Computed values

Compound; Space group; Theory; Remark; Result
NaSrAs; #62; r2SCAN+rVV10; -; "closest Na–As contact distance 2.95 Å; closest Sr–As contact distance 3.19 Å"
V2W4Mo3; #164; r²SCAN; -; density of electronic states at ε_F 0.44 per eV per atom
C2H8Cl3CuN; #2; r2SCAN+rVV10; -; "G-modulus 7.7 GPa; modulus of elasticity in tension 19.7 GPa; ν 0.28; ρ 2.10 g cm⁻³; bulk modulus of elasticity 14.0 GPa; universal elastic anisotropy index 1.4"
Ca(O2)Cl2; C2/m; r2SCAN+rVV10; -; "distance between nearest oxygen atoms 1.21 Å; closest Ca–Cl contact distance 2.74 Å"
Nb5Pd4As4; I4/m; r²SCAN; -; ρ × λ (worst axis) 29.5 ×10⁻¹⁶ Ω m²
Fe4ZnGaC2; P-6m2; r²SCAN; -; "optical absorption per unit volume of a small spherical particle in water between 400 and 700 nm 13 μm²/μm³; optical absorption per unit volume of a small spherical particle in water between 700 and 1350 nm 3.2 μm²/μm³"
C14H10N2Se; #15; r2SCAN+rVV10; -; "m*_DOS (electrons) 11 m_0; effective density of states for electrons at T = 300 K 9.3e+20 cm⁻³; energy separation between the two lowest conduction bands 0.00 eV; hole effective mass 6.6 m_0; m_h* (DOS) 7.3 m_0; valence band effective density of states N_v at 300 K 4.9e+20 cm⁻³"
MgVRuIr; F-43m; r²SCAN; -; "R at λ = 450 nm 63 %; R at λ = 550 nm 66 %; R at λ = 633 nm 65 %; R at λ = 650 nm 65 %"
Sc2ZrRu3Si3; #38; r²SCAN; metallic, and in good metals electrons carry most of the heat; "electronic thermal conductivity from the Wiedemann–Franz law at 300 K 13 W m-1 K-1; bulk/shear modulus ratio 1.70; speed of longitudinal sound waves 6.87 km/s; transverse speed of sound 3.95 km/s; average sound velocity 4.38 km/s; θ_Debye 523 K; lower limit of lattice thermal conductivity 1.3 W m-1 K-1"
Ti2WCo; #123; r²SCAN; -; "mean net atomic charge of Ti from Bader analysis 1.23 e; mean net atomic charge of W from Bader analysis -1.25 e; mean net atomic charge of Co from Bader analysis -1.22 e"
Ca2IrCuN; #123; r²SCAN; -; "interband part of Im ε(ω) at a photon energy of 3 eV 7.0; interband part of Im ε(ω) at a photon energy of 5 eV 3.1"
Y2RuGa; P4/mmm; r²SCAN; -; "interband part of Im ε(ω) at a photon energy of 3 eV 15; interband part of Im ε(ω) at a photon energy of 5 eV 7.7"